Simulation summary

Formula; Space group; System; Method; Remark; Result
gaseous Ni(iPr-amd); -; name: (N,N'-diisopropylacetamidinato)nickel; binary-encounter-Bethe (BEB) theory on G0W0 levels//ωB97X-D3(BJ); not checked against measurements; "electron-impact ionization rate coefficient (Maxwellian electrons, kT = 2 eV) 1.5e-15 m³/s; electron-impact ionization rate coefficient (Maxwellian electrons, kT = 3 eV) 8.9e-15 m³/s; electron-impact ionization rate coefficient (Maxwellian electrons, kT = 5 eV) 4.9e-14 m³/s; electron-impact ionization rate coefficient (Maxwellian electrons, kT = 10 eV) 2.3e-13 m³/s"
bilayer of MoSiGeN4 (N-Ge-N-Mo-N-Si-N from the bottom) on WSi2N4 in AbBcBbA BcCaCcB stacking; -; sites lettered from the bottom, anions in capitals, strained to a common lattice; HSE06 on r²SCAN+rVV10 geometries; not checked against measurements; "valence band maximum relative to the vacuum above (at Γ) -4.745 eV; share of the valence band maximum on layer 1 from the bottom 99 %; share of the valence band maximum on layer 2 from the bottom 1 %; conduction band minimum relative to the vacuum above (at K) -3.635 eV; share of the conduction band minimum on layer 1 from the bottom 0.00 %; share of the conduction band minimum on layer 2 from the bottom 100 %"
diffusion of Au in the plane of the coincidence interface of Cu(111) with Si-terminated 3C-SiC(111); -; matched at 13:9 surface cells, rotated by 13.9°, SiC strained by -1.4% and -1.4%; RPBE; "the same calculation in r2SCAN missed its lab check; an idealized interface"; "energy of the substitutional Au above the most stable state of Au there 0.00 eV; energy of the pair of substitutional Au and a vacancy on Cu sites above the most stable state of Au there 0.81 eV"
amorphous In-Zn oxide (In:Zn = 2:1); -; "O atom (bonded to 4 In; 2.85 Å from the defect) at an O vacancy holding two H (charge 0; as two H on metals; the missing O was bonded to 3 In and 1 Zn; nearest metals In at 2.0 Å, In at 2.1 Å, In at 2.4 Å, Zn at 2.7 Å and In at 3.3 Å)"; DFT-r2SCAN; "such values missed their lab check; a learned potential made the glass"; "quadrupole coupling C_Q of ¹⁷O 3.57 MHz; field-gradient asymmetry η 0.44"
c-diindium trioxide; -; O–Hf defect pair (O_i–Hf_In), in its lowest form at each charge; DFT-HSE06; not checked against measurements; "relaxation volume (charge +1, Fermi level at the valence band top) 6.7 Å³; relaxation volume (charge +1, Fermi level at the conduction band bottom) 12.6 Å³; slope of the formation energy with tensile biaxial strain in the (001) plane (charge +1, Fermi level at the valence band top, minimum over orientations) -92 meV/%; slope of the formation energy with tensile biaxial strain in the (001) plane (charge +1, Fermi level at the valence band top, maximum over orientations) -45 meV/%; slope of the formation energy with tensile strain under uniaxial stress along [110] (charge +1, Fermi level at the valence band top, minimum over orientations) -53 meV/%; slope of the formation energy with tensile strain under uniaxial stress along [110] (charge +1, Fermi level at the valence band top, maximum over orientations) -5 meV/%"
bare β-Si3N4(10-10); -; intact adsorbed SiCl4, coverage 0.76 per nm²; r²SCAN on r²SCAN+rVV10 geometries; at best metastable, as a reacted form is lower; shift of the vacuum level by the adsorbate (relative to the adsorbate-free surface) -0.88 eV
a-In–Ga–Zn–O with cation ratio In:Ga:Zn = 3:2:1; -; "Ga atom (bonded to 4 O; 2.56 Å from the defect) at interstitial H (charge -1; as a hydroxyl; nearest metals Ga at 2.3 Å, Ga at 2.6 Å, Zn at 2.6 Å, Ga at 2.7 Å and In at 2.9 Å)"; LAK on r²SCAN geometries; "such values missed their lab check; a learned potential made the glass; it may ionize in a larger cell; metals trap two of the electrons, and in HSE06 such forms are almost never as stable as charge +1"; quadrupole coupling C_Q of ⁷¹Ga -23.8 MHz
a-InZnO (In:Zn = 1:5); -; "Zn atom (neighbours O at 1.95, 1.95, 1.98 and 2.17 Å; nearest metal Zn at 2.86 Å; 2.96 Å from the defect) at interstitial H (charge +1; as a hydroxyl; nearest metals Zn at 2.4 Å, Zn at 2.5 Å, Zn at 2.5 Å, Zn at 2.6 Å and In at 2.7 Å)"; DFT-r2SCAN; "such values missed their lab check; a learned potential made the glass"; "quadrupole coupling C_Q of ⁶⁷Zn 15.6 MHz; field-gradient asymmetry η 0.56"
single Ag adatom at a type-A step edge (square microfacet) of Au(111); -; -; transition-state theory on PBEsol with r²SCAN+rVV10's prefactor; "the same calculation in r2SCAN+rVV10 missed its lab check on barriers; only a scale, as the barrier is under 3 kT"; "rate per path of hopping on the terrace (250 °C) 1.1e+11 s⁻¹; rate per path of hopping on the terrace (400 °C) 1.9e+11 s⁻¹"
slab model of the antipolar orthorhombic Pbca Hf0.5Zr0.5O2 (211) surface (free-standing, 5 cation layers); -; indexed on a 10.0 × 5.2 × 5.1 Å cell, Hf and Zr in alternate planes, at +3% biaxial strain, bare; r²SCAN+rVV10; "not checked against measurements; it may have no barrier to the lower form; only metastable"; "mean cation Bader charge in cation layer 1 (counted from the face with the higher vacuum level) 2.62 e; mean cation Bader charge in cation layer 2 (counted from the face with the higher vacuum level) 2.66 e; mean cation Bader charge in cation layer 3 (counted from the face with the higher vacuum level) 2.67 e; mean cation Bader charge in cation layer 4 (counted from the face with the higher vacuum level) 2.67 e; mean cation Bader charge in cation layer 5 (counted from the face with the higher vacuum level) 2.62 e"
a-In–Ga–Zn–O with cation ratio In:Ga:Zn = 1:1:2; -; "Zn atom (bonded to 5 O; to 4 O without the defect; 3.60 Å from the defect) at an O vacancy holding one H (charge -1; as H on metal; the missing O was bonded to 2 In and 2 Zn; nearest metals Zn at 1.7 Å, Zn at 2.0 Å, In at 2.1 Å, In at 2.1 Å and In at 3.1 Å)"; DFT-r2SCAN; "such values missed their lab check; a learned potential made the glass; it may ionize in a larger cell; metals trap two of the electrons, and in HSE06 such forms are almost never as stable as charge +1"; "quadrupole coupling C_Q of ⁶⁷Zn -15.7 MHz; field-gradient asymmetry η 0.74"
wurtzite zinc monoxide; -; S–Na defect pair (SO–NaZn), in its lowest form at each charge; DFT-r2SCAN; "the pair may not be bound; not checked against measurements"; "relaxation volume (charge -1, Fermi level at the valence band top) 14.4 Å³; relaxation volume (charge -1, Fermi level at the conduction band bottom) 12.8 Å³; slope of the formation energy with tensile biaxial strain in the (001) plane (charge -1, Fermi level at the valence band top) -163 meV/%; slope of the formation energy with tensile strain under uniaxial stress along [100] (charge -1, Fermi level at the valence band top) -43 meV/%"
gas-phase transition state of RhCl(PF3)2 + N2O -> RhOCl(PF3)2 + N2 (O transfer); -; singlet path; ωB97X-D3(BJ); spin-contaminated; "magnitude of the imaginary frequency 1100 cm-1; Rh-N distance (additional bond between the two reactants) 3.01 Å; Rh-N Mayer bond order (additional bond between the two reactants) 0.15; total Hirshfeld charge on the first reactant's atoms 0.10 e; magnitude of the net spin population on the first reactant's atoms 0.46"
a-SiO2 surface at a coverage of 4.1 OH/nm²; -; "band of the Si-O stretch of OH bonded to Si (mixed with the Si-O stretch of O bonded to Hf and Si; the higher in wavenumber of 2 such; one mode per cell) at the reacting site after the step O-H* + O-HfBr3* → (O)2HfBr2* + HBr (earlier: HfBr4 binds at O-H and loses Br as HBr), 1.5 nm² cell"; DFT-PBEsol; "not checked against measurements; one small patch, and a learned potential made the glass; the product may have lower forms"; infrared intensity (per cell, field normal to the surface) 44 km/mol
bare p(2x2) Ge(100) slab with buckled Ge–Ge dimers; -; "band of the C-H stretch of CH2 bonded to C and N (the higher in wavenumber of 2 such; one mode per cell) at the reacting site after the step Hf(NEtMe)4 → Hf(NEtMe)3* + NEtMe*, 1.3 nm² cell"; r²SCAN+rVV10; the product may have lower forms; "harmonic wavenumber 3022 cm-1; anharmonic wavenumber (Morse estimate) 2889 cm-1; harmonic wavenumber with D in place of H 2232 cm-1"
diamond cubic elemental silicon; Fd-3m; Cl–Se defect pair (Cl_i–Se_Si), charge 0, spin 1/2, about Cs symmetry, nucleus: Cl with 1 Si at 2.06 Å, part of the defect, 3.03 Å from the atom with the most spin; PBEsol on HSE06 geometries; "probably depends on the cell's size; sensitive to the k-mesh"; "quadrupole coupling eQVzz/h of ³⁵Cl -27.4 MHz; net spin on the atom (in its Voronoi cell) 0.017 electrons"
[Fe(C6H6O7)(H2O)3](aq); -; "octahedral, quintet, ligand bound by 1 alcohol OH and 2 carboxyl O, protonated at carboxyl O and coordinated alcohol O; ligand, in any protonation state: citrate"; B3LYP-D4/C-PCM with no outer waters; -; "shortest bond length from Fe to the ligand's carboxyl O 2.023 Å; longest bond length from Fe to the ligand's carboxyl O 2.136 Å; bond length from Fe to the ligand's alcohol OH 2.224 Å; shortest bond length from Fe to water 2.156 Å; longest bond length from Fe to water 2.168 Å"
a-GaZnO (Ga:Zn = 1:5); -; "O atom (bonded to 4 Zn; 2.94 Å from the defect) at an O vacancy (charge 0; the missing O was bonded to 4 Zn; nearest metals Zn at 1.5 Å, Zn at 1.5 Å, Zn at 1.9 Å, Zn at 2.4 Å and Zn at 3.4 Å)"; DFT-r2SCAN; "such values missed their lab check; a learned potential made the glass"; "quadrupole coupling C_Q of ¹⁷O 1.80 MHz; field-gradient asymmetry η 0.55"
4H-SiC; P63mc; Al on Si's site next to Cl on C's site, in its lowest form at each charge; DFT-r2SCAN; not checked against measurements; "relaxation volume (charge +1, Fermi level at the valence band top) 14.0 Å³; relaxation volume (charge +1, Fermi level at the conduction band bottom) 14.3 Å³; slope of the formation energy with tensile biaxial strain in the (001) plane (charge +1, Fermi level at the valence band top) -450 meV/%; slope of the formation energy with tensile strain under uniaxial stress along [100] (charge +1, Fermi level at the valence band top, minimum over orientations) -187 meV/%; slope of the formation energy with tensile strain under uniaxial stress along [100] (charge +1, Fermi level at the valence band top, maximum over orientations) -166 meV/%"
monoclinic ZrO2; P21/c; C on O's site next to Mg on Zr's site, charge -1, spin 1/2, on the O site with 3 Zr at a mean 2.09 Å, about C1 symmetry; DD-PBE0 on HSE06 geometries; this charge is never the stable one; "net spin on all the C atoms 0.59 electrons; net spin on all the Mg atoms 0.00 electrons; net spin on all the O atoms 0.23 electrons; net spin on all the Zr atoms 0.17 electrons"
ScF3(s); Pm-3m; etch reaction ScF3(s) + 2 CF3COOH(g) → ScF(CF3COO)2(g) + 2 HF(g); r²SCAN+rVV10; -; overall reaction energy per atom removed 3.29 eV
Si2H6 decomposition (Si2H6* → 2 SiH3*) on Si-terminated Mo3Si(110) predosed with 3.0 CO per nm²; -; 1.35 nm² cell; optB88-vdW//rev-vdW-DF2; the same calculation in rev-vdW-DF2 missed its lab check on clean surfaces' barriers; "reverse activation barrier from the separately adsorbed products 0.65 eV; energy of the transition state relative to the gas-phase reactant -1.42 eV"
amorphous In-Ga oxide (In:Ga = 3:1); -; "O atom (neighbours Ga at 1.84 Å (which has 5 O), Ga at 2.01 Å (6 O), In at 2.14 Å (5 O), In at 2.33 Å (5 O); 2.84 Å from the defect) at an O vacancy holding one H (charge +1; as H on metal; the missing O was bonded to 4 In; nearest metals In at 2.2 Å, In at 2.4 Å, In at 2.6 Å, In at 2.7 Å and Ga at 2.9 Å)"; DFT-r2SCAN; "such values missed their lab check; a learned potential made the glass"; "quadrupole coupling C_Q of ¹⁷O 2.68 MHz; field-gradient asymmetry η 0.33"
2H-moly disulfide; -; W–C defect pair (WMo–CS), 2H polytype, at the measured lattice, charge 0, Cs symmetry, local vibrational mode: the highest of 3, mainly a stretch of W-C; DFT-r2SCAN; -; "share of the mode's kinetic energy (on the defect's C) 0.95; share of the mode's kinetic energy (on a W 2.02 Å from the defect's C) 0.03; angle of the motion from the c axis (for the defect's C) 78 degrees"
an extra Y atom in amorphous W50Si20N30; -; relaxed from the largest voids, mean over sites; RPBE on r²SCAN geometries; "the same calculation in r2SCAN missed its lab check; a learned potential made the glass; other atoms move most in some hops; a lower path may be missing; an estimate, as the glass settled further at some sites; single hops understate the barrier to diffusion"; solution energy at the easiest hop's saddle (against bulk Y) 1.20 eV
a-InGaO (In:Ga = 2:1); -; O atom (bonded to 2 In and 2 Ga at 1.85 to 2.29 Å), defect-free, quenched sample 4; LAK on r²SCAN geometries; "such values missed their lab check; a learned potential made the glass"; quadrupole coupling C_Q of ¹⁷O -2.29 MHz
isolated Au adatom on an unsupported BiOCl monolayer; -; -; DFT-HSE06; "the same atoms are lower as another defect; such sites, shapes and spins missed their lab check"; "net spin moment (charge +2) 1 μB; distance from the Au atom to its nearest neighbour, Cl (charge +2) 2.28 Å; height of the Au atom above the sheet's outer atomic plane (charge +2) 0.77 Å; Bader charge of the Au atom (charge +2) 0.39 e; net spin moment (charge +1) 0.0 μB; distance from the Au atom to its nearest neighbour, Cl (charge +1) 2.29 Å"
free-standing (-111) slab of monoclinic (P21/c) Hf0.5Zr0.5O2 with 6 cation layers; -; Hf and Zr in alternate planes, with 2 H2O taken up on each face, doped with 1 La for Hf and 1 interstitial H per 44 Å² cell, dopants in the second cation layer at the face with the higher vacuum level before doping; r²SCAN+rVV10; not checked against measurements; solution energy (taking up hexagonal La2O3 and H2O and giving off monoclinic HfO2) 0.785 eV per La
elementary step Ir(CH2CHCH2)3* → Ir(CH2CHCH2)2(CH2CHCH)* + H* on CH2CHCH2-covered Ir(111) with 3.1 preadsorbed CH2CHCH2 per nm²; -; 1.61 nm² cell; harmonic transition-state theory on optB88-vdW//rev-vdW-DF2; "the same calculation in rev-vdW-DF2 missed its lab check on clean surfaces' barriers; the barrier may be far too high, as the path may not begin at the reactant's lowest pose; any barrier to entering the layer is left out; may be too fast, as any rise to the separated fragments isn't counted"; log10 of the reaction probability per collision from the gas (300 °C, if the layer doesn't block it) -2.6
N-modified Cu(111) (9.1 N nm⁻² added to the bare surface); -; recoil ejection of N from the surface, kick along the outward normal to the N atom, which has 3 N-Cu bonds to the surface and is outermost, 0.66 nm² cell at 0 K; RPBE on r²SCAN geometries; the same calculation in r2SCAN missed its lab check on differences between elements' cohesive energies; frozen-atom removal energy (to take neutral N far away with every atom frozen) 5.08 eV
baddeleyite-type hafnium(IV) oxide; -; vacancy–C defect pair (VO–CO), on the O site with 4 Hf neighbours at a mean 2.20 Å and the O site with 3 Hf neighbours at a mean 2.08 Å, net spin 0 μB at charge +2 and 1 μB at charge +1, in a metastable form at charge +2; HISS; "one charge is never the lowest (negative U); a lower electronic state was found; the carrier changes its orbital on the way; one vibration describes it poorly; the host also self-traps holes; such barriers missed their lab check, and real ones can be far lower"; classical capture barrier from the configuration-coordinate curves (hole capture at charge +1) 0.26 eV
TS for cleavage of the Al-N bond of the AlN cluster model AlF2(H2O)-NHAl(OH)2(H2O) by acid hydrolysis with aqueous H3O⁺; -; "3 further explicit waters, etchant at 1 mol/L, hydrolysis; at this point: Al-N breaks"; ωB97M-V/SMD//B3LYP-D4; -; "Al-N Wiberg bond order (bond to the leaving group) 0.07; intrinsic atomic orbital charge on the central Al 1.59 e; intrinsic atomic orbital charge on the leaving N -1.09 e"